compound; symmetry; case; functional; remark; defect formation energy [eV]
monoclinic K2NaGaI4; P2/m, No. 10; neutral V_I defect (next to 2 Ga, 3 K and 1 Na), 32 atoms per supercell, pure elements as reference; DFT-PBEsol; -; 3.26
HfZr3Zn8; P3m1; neutral Zr vacancy (next to 3 Hf, 12 Zn and 1 Zr), 36-atom cell, from the pure elements; PET-MAD-S 1.6 (machine-learned potential); -; 2.10
orthorhombic Y2Sc4InN7; Imm2, No. 44; neutral In_Y defect (site 2 of 2), 28 atoms per supercell, pure elements as reference; DFT-PBEsol; -; 3.88
Ca4Te3Se; Pm-3m; neutral Te vacancy, 32-atom cell, from the pure elements; PET-MAD-S 1.6+D3(BJ) (machine-learned potential); -; 4.62
orthorhombic IrPt2CuAl8; C222, No. 21; neutral Al_Pt defect (next to 8 Al and 2 Ir), 36 atoms per supercell, pure elements as reference; DFT-HSE06; doubtful: it includes the strain energy of another functional's geometry; 1.55
triclinic In5AlAs6; P-1, No. 2; neutral V_In defect (site 3 of 3), 36 atoms per supercell, pure elements as reference; rMS-RPBEl; doubtful: it includes the strain energy of another functional's geometry; 1.26
monoclinic InAlAsSb; Cm, No. 8; neutral V_As defect (site 3 of 4), 32 atoms per supercell, pure elements as reference; BEEF-vdW; doubtful: it includes the strain energy of another functional's geometry; 2.38
hexagonal Pt5Al; P-62m, No. 189; neutral H_i defect, supercell of 36 atoms, under aluminum-rich conditions; DFT (LDA); doubtful: it includes the strain energy of another functional's geometry; 0.04
monoclinic Pb6Se5Te; C2/m, No. 12; neutral V_Se defect (site 1 of 3), 36 atoms per supercell, pure elements as reference; LAK; doubtful: it includes the strain energy of another functional's geometry; 2.40
Ag5Al7; Pm; neutral Ag vacancy (site 3 of 4), 24-atom cell, Al-rich; DFT (LDA); doubtful: it includes the strain energy of another functional's geometry; 0.82
orthorhombic AgTlS; Pnma, No. 62; neutral Cu_i defect, 24 atoms per supercell, pure elements as reference; DFT (LDA); doubtful: it includes the strain energy of another functional's geometry; 0.61
Cs2LuAgCl6; Fm-3m; neutral Cl vacancy, 40-atom cell, from the pure elements; PBEsol+D3; doubtful: it includes the strain energy of another functional's geometry; 4.22
triclinic MgPb7Se8; P-1, No. 2; neutral Cu_i defect, 32 atoms per supercell, pure elements as reference; DFT-PBEsol; -; 1.23
trigonal Au4AgCu2Sn5; P3m1, No. 156; neutral V_Cu defect (next to 3 Ag, 2 Au and 3 Sn), 36 atoms per supercell, pure elements as reference; DFT-r2SCAN; -; 0.31
orthorhombic Sc5AlN6; Pmmm, No. 47; neutral V_Sc defect (site 3 of 3), 48 atoms per supercell, pure elements as reference; DFT-r2SCAN; -; 10.09
monoclinic MgHg3Zn2S6; Cm, No. 8; neutral Hg_Zn defect (site 2 of 2), 36 atoms per supercell, pure elements as reference; DFT-HSE06; -; 1.40
ZnHfN2; I-42d; neutral Hf-on-Zn antisite, 32-atom cell, from the pure elements; BEEF-vdW; doubtful: it includes the strain energy of another functional's geometry; -0.58
rhombohedral K3Ag3Sb2; R-3m, No. 166; neutral V_Sb defect, 32 atoms per supercell, pure elements as reference; DFT (LDA); doubtful: it includes the strain energy of another functional's geometry; 2.48
Y4S3O4; Amm2; neutral Y vacancy (site 1 of 3), 33-atom cell, from the pure elements; DFT-r2SCAN; doubtful; 12.65
monoclinic Ti5Nb5Mo2; C2/m, No. 12; neutral Ti_Nb defect (next to 4 Nb and 10 Ti), 36 atoms per supercell, pure elements as reference; OFR2; doubtful: it includes the strain energy of another functional's geometry; 0.12
rhombohedral Pt2S3; R-3m, No. 166; neutral V_S defect (site 2 of 3), supercell of 30 atoms, under sulfur-rich conditions; MS1; doubtful: it includes the strain energy of another functional's geometry; 1.88
monoclinic Ti2NbRu6Al3; C2/m, No. 12; neutral V_Al defect (site 2 of 2), 24 atoms per supercell, pure elements as reference; r2SCAN+rVV10; doubtful: it includes the strain energy of another functional's geometry; 5.38
Sc2CrPt9; P4/mmm; neutral Pt vacancy (site 1 of 4), 24-atom cell, from the pure elements; DFT-PBEsol; -; 2.10
orthorhombic Al4GeSiO10; Amm2, No. 38; neutral V_O defect (site 5 of 6), 48 atoms per supercell, pure elements as reference; DFT-PBEsol; -; 4.95